{"compound": "Na3Ag2Cl5", "space_group": "Immm", "system": "(010) surface, 11.0 Å film", "method": "DFT (PBEsol)", "electron affinity [eV]": 3.13}
{"compound": "ferroelectric LiNbO3", "space_group": "R3c", "system": "(11-20) surface, 7.7 Å film", "method": "DFT (PBEsol)", "electron affinity [eV]": 4.33, "experiment": "LiNbO3 (R3c): electron affinity 1.5 eV"}
{"compound": "2H-CuGaO2", "space_group": "P63/mmc", "system": "(11-20) surface, 4.5 Å film", "method": "DFT (PBE)", "electron affinity [eV]": 4.19}
{"compound": "Ga2AlPAs2", "space_group": "I-4m2", "system": "(100) surface, 5.9 Å film", "method": "DFT (PBEsol)", "electron affinity [eV]": 5.05}
{"compound": "HfGeO4", "space_group": "I-4m2", "system": "(100) surface, 7.7 Å film", "method": "HSE06@PBE", "electron affinity [eV]": 3.49}
{"compound": "ordered MoSe0.5S1.5", "system": "ultrathin sheet", "method": "rSCAN", "remark": "doubtful", "electron affinity [eV]": 3.88}
{"compound": "Ga3AlN3P", "space_group": "Cm", "system": "(010) surface, 5.0 Å film", "method": "DFT (PBEsol)", "electron affinity [eV]": 4.07}
{"compound": "CsMgCl3", "system": "thin (11-20)-oriented layer, about 7 Å thick (on the ordered crystal's own axes)", "method": "DFT (PBE)", "electron affinity [eV]": 2.02}
{"compound": "fluorite CdF2", "space_group": "Fm-3m", "system": "(111) surface, 15.9 Å film", "method": "DFT (PBEsol)", "electron affinity [eV]": 5.39, "experiment": "CdF2 (fluorite, Fm-3m): electron affinity 4 eV (single crystal, photoemission yield)"}
{"compound": "rhombohedral BN", "system": "ultrathin sheet, 3 layers", "method": "hybrid DFT (HSE06)", "remark": "doubtful", "electron affinity [eV]": 1.14, "experiment": "BN (cubic, F-43m): electron affinity -0.3 eV"}
{"compound": "2H-WSSe", "system": "ultrathin sheet, 1 layer", "method": "PBE+D3(BJ)", "remark": "doubtful", "electron affinity [eV]": 3.94}
{"compound": "ordered SnS1.5Se0.5", "space_group": "Cm", "system": "ultrathin sheet, 2 layers", "method": "r2SCAN+D3(BJ)", "remark": "doubtful", "electron affinity [eV]": 5.10}
{"compound": "Bi5SbSeTe8", "system": "neutral selenium on the tellurium site (Se_Te) (site 2 of 8) in a sheet, 30-atom cell", "method": "HSEsol", "remark": "doubtful: the reference from which the result counts may be unsound", "electron affinity [eV]": 4.63}
{"compound": "InSbSe3", "space_group": "R3m", "system": "ultrathin sheet, 2 layers", "method": "DFT (LDA)", "remark": "doubtful", "electron affinity [eV]": 5.47}
{"compound": "YOI", "space_group": "P4/nmm", "system": "ultrathin sheet, 2 layers", "method": "DFT (LDA)", "electron affinity [eV]": 3.12}
{"compound": "BiSbS3", "space_group": "C2/m", "system": "ultrathin sheet, 1 layer", "method": "DFT (LDA)", "electron affinity [eV]": 5.06}
{"compound": "Pb5Se3Te2", "space_group": "C2/m", "system": "(100) surface, 6.5 Å film", "method": "DFT (PBE)", "electron affinity [eV]": 4.19}
{"compound": "ordered InP0.5Sb0.5", "space_group": "R3m", "system": "(11-20) surface, 8.9 Å film", "method": "DFT (PBE)", "electron affinity [eV]": 3.98}
{"compound": "Sc2Te3", "space_group": "R-3m", "system": "ultrathin sheet, 3 layers", "method": "r2SCAN+rVV10", "electron affinity [eV]": 4.95}
{"compound": "Li4GeSiS6", "space_group": "Cm", "system": "(010) surface, 17.7 Å film", "method": "DFT (PBE)", "electron affinity [eV]": 3.60}
{"compound": "InBi", "space_group": "F-43m", "system": "(110) surface, 11.9 Å film", "method": "DFT (PBEsol)", "electron affinity [eV]": 4.11}
{"compound": "3C-SiC", "space_group": "F-43m", "system": "(110) surface, 15.4 Å film, hydrogen-capped", "method": "r2SCAN+D4", "electron affinity [eV]": 3.23}
{"compound": "CaMnO3", "space_group": "Pnma", "system": "(100) surface, 5.4 Å film", "method": "DFT (LDA)", "remark": "not the ground state", "electron affinity [eV]": 4.77}
{"compound": "CdSnO3", "space_group": "C2/m", "system": "(100) surface, 17.4 Å film", "method": "DFT (PBE)", "electron affinity [eV]": 6.08}